Simulation summary

With DFT-r2SCAN, we obtain for neutral Va_Fe in Pt₂NiCoFe₂ [Fdd2] (Fe-rich) an E_f of 1.82 eV.
With DFT-r2SCAN, we obtain for SnCs₄Te₃Se [Pnma] a formation energy from the elements of -1.11 eV/atom.